Task: estimate the DFT (LDA) result for neutral Ag(Rb) in ordered Rb0.5Li0.5AgBr2 [I222] (32-atom host supercell, chemical potentials taken from the elemental phases) (remark: doubtful: it includes the strain energy of another functional's geometry).
Answer: E_form 4.53 eV

Task: estimate the DFT-HSE06 result for neutral Va(Sb) (site 7 of 7) in Ga3In4Sb7 [Imm2] (28-atom host supercell, chemical potentials taken from the elemental phases) (remark: doubtful: it includes the strain energy of another functional's geometry).
Answer: E_form 2.71 eV

Task: estimate the r²SCAN+D3(BJ)-ATM result for neutral Va(V) (next to 6 N) in V2Ti3CN4 [I4mm] (50-atom host supercell, chemical potentials taken from the elemental phases).
Answer: E_form 1.45 eV

Task: estimate the DFT (LDA) result for a neutral S vacancy (site 2 of 4) in Bi5S7 [C2/m] (36-atom cell, S-rich) (remark: doubtful: it includes the strain energy of another functional's geometry).
Answer: E_form 1.24 eV

Q: What does DFT-PBEsol give for neutral Va(Ni) (site 1 of 2) in Ni2CuGeO6 [R3] (40-atom host supercell, chemical potentials taken from the elemental phases) (remark: doubtful: the cells may be in different spin or electronic states, so their differences needn't come from the stated change)?
A: The E_form is 2.56 eV.

Q: What does DFT-HSE06 give for neutral Y(Cr) in CrMnYSi2 [I-4m2] (25-atom host supercell, chemical potentials taken from the elemental phases) (remark: doubtful: it includes the strain energy of another functional's geometry)?
A: The E_form is 2.11 eV.

Task: estimate the PET-MAD-S 1.6 (machine-learned potential) result for neutral Ti(Ir) in IrMoTiZr [F-43m] (32-atom host supercell, chemical potentials taken from the elemental phases).
Answer: E_form 2.06 eV

Q: What does r²SCAN+SOC give for neutral Va(S) in ordered AgTe0.5S0.5 [Pc] (32-atom host supercell, chemical potentials taken from the elemental phases) (remark: doubtful: it includes the strain energy of another functional's geometry)?
A: The E_form is 0.71 eV.

Q: What does MACE-MPA-0 (machine-learned potential) give for neutral Tl(Sm) in TlSmS2 [R-3m] (28-atom host supercell, chemical potentials taken from the elemental phases)?
A: The E_form is 5.25 eV.

Q: What does vdW-DF3-opt1 give for neutral Va(P) (next to 3 Ru and 6 Y) in RuYP [P-62m] (27-atom host supercell, chemical potentials taken from the elemental phases) (remark: doubtful: it includes the strain energy of another functional's geometry)?
A: The E_form is 4.45 eV.

Task: estimate the DFT-r2SCAN result for neutral Co(Ni) (14-fold site) in Ni2Co5Ge4 [P3m1] (33-atom host supercell, chemical potentials taken from the elemental phases).
Answer: E_form 0.40 eV

Task: estimate the DFT-PBEsol result for a neutral Y vacancy in YVOSe2 [C2/m] (30-atom cell, from the pure elements).
Answer: E_form 5.13 eV

Q: What does r²SCAN+SOC give for neutral Va(Sr) in Sn3ZnIr4Sr2 [P-4m2] (30-atom host supercell, chemical potentials taken from the elemental phases) (remark: doubtful: it includes the strain energy of another functional's geometry)?
A: The E_form is 3.83 eV.

Task: estimate the DFT-HSE06 result for neutral Va(In) (site 1 of 3) in In8AuY2 [P4/mmm] (33-atom host supercell, chemical potentials taken from the elemental phases) (remark: doubtful: it includes the strain energy of another functional's geometry).
Answer: E_form 0.88 eV

Task: estimate the vdW-DF2 result for a neutral P vacancy (site 3 of 6) in Nb4AsP3 [Pm] (32-atom cell, from the pure elements) (remark: doubtful: it includes the strain energy of another functional's geometry).
Answer: E_form 3.19 eV

Task: estimate the BEEF-vdW result for neutral Zn(Cu) (site 1 of 2) in ZnCu3Ca2 [Fmmm] (36-atom host supercell, chemical potentials taken from the elemental phases) (remark: doubtful: it includes the strain energy of another functional's geometry).
Answer: E_form -0.12 eV

Task: estimate the r²SCAN-L result for a neutral Cd-on-Te antisite (next to 4 Cd) in Cd5HgSe4Te2 [Cm] (36-atom cell, from the pure elements) (remark: doubtful: it includes the strain energy of another functional's geometry).
Answer: E_form 2.66 eV

Task: estimate the PET-MAD-S 1.6 (machine-learned potential) result for neutral Va(Zr) (5-fold site) in Zr5Sb3 [P63/mcm] (32-atom cell, Zr-rich growth conditions).
Answer: E_form 1.62 eV

Task: estimate the PET-OMat-S (machine-learned potential) result for a neutral Nb-on-Pd antisite in Ta2Nb5Pd [I4/mmm] (32-atom cell, from the pure elements).
Answer: E_form 0.32 eV

Q: What does optB88-vdW give for neutral Va(Ag) in Ag3Pd2Mg3 [P-62m] (24-atom host supercell, chemical potentials taken from the elemental phases) (remark: doubtful: it includes the strain energy of another functional's geometry)?
A: The E_form is 0.80 eV.

Task: estimate the DFT-PBEsol result for neutral Va(Zr) (site 2 of 2) in WTa2Zr2C5 [Cm] (30-atom host supercell, chemical potentials taken from the elemental phases).
Answer: E_form 6.48 eV

Task: estimate the DFT-HSE06 result for neutral Va(Ba) (next to 3 Ag and 2 Pt) in Ag2PtBa4 [P-1] (35-atom host supercell, chemical potentials taken from the elemental phases) (remark: doubtful: it includes the strain energy of another functional's geometry).
Answer: E_form 2.10 eV

Task: estimate the DFT-HSE06 result for neutral Ge(Cu) (5-fold site) in Cu3PdLa2Ge4 [P-4m2] (30-atom host supercell, chemical potentials taken from the elemental phases) (remark: doubtful: it includes the strain energy of another functional's geometry).
Answer: E_form 0.49 eV

Q: What does vdW-DF give for neutral Va(Te) (site 2 of 3) in Sn4MgTe5 [C2/m] (30-atom host supercell, chemical potentials taken from the elemental phases) (remark: doubtful: it includes the strain energy of another functional's geometry)?
A: The E_form is 1.83 eV.

Q: What does DFT-HSE06 give for neutral Va(S) (site 4 of 4) in ordered Cd0.5Hg0.5S0.5Se0.5 [Cm] (32-atom host supercell, chemical potentials taken from the elemental phases)?
A: The E_form is 1.96 eV.

Q: What does r²SCAN+rVV10 give for neutral Zr(Mo) in MoZr2Ti2C5 [R3m] (40-atom host supercell, chemical potentials taken from the elemental phases)?
A: The E_form is -1.82 eV.

Task: estimate the DFT-PBEsol result for neutral Va(Mo) (site 3 of 5) in Mo7TaN8 [Cm] (32-atom host supercell, chemical potentials taken from the elemental phases).
Answer: E_form 1.51 eV

Q: What does r²SCAN+SOC give for neutral Va(Zn) (next to 2 Pd and 10 Zn) in Zn5Pd [P-62m] (36-atom cell, Pd-rich growth conditions)?
A: The E_form is 0.52 eV.

Q: What does DFT-r2SCAN give for a neutral Tl vacancy in Li2ThTl2S4 [C2/m] (36-atom cell, from the pure elements)?
A: The E_form is 2.02 eV.

Q: What does MS-PBEl give for neutral Va(Si) in Sc4SiSe3 [I4/mmm] (32-atom host supercell, chemical potentials taken from the elemental phases) (remark: doubtful: it includes the strain energy of another functional's geometry)?
A: The E_form is 2.31 eV.

Task: estimate the r²SCAN-L result for a neutral Cd-on-Zn antisite in CdZn2STe2 [C222] (24-atom cell, from the pure elements) (remark: doubtful: it includes the strain energy of another functional's geometry).
Answer: E_form -0.05 eV

Q: What does SOGGA11 give for neutral Li(i) in SnW2TaS8 [Imm2] (24-atom host supercell, chemical potentials taken from the elemental phases) (remark: doubtful: it includes the strain energy of another functional's geometry)?
A: The E_form is -1.61 eV.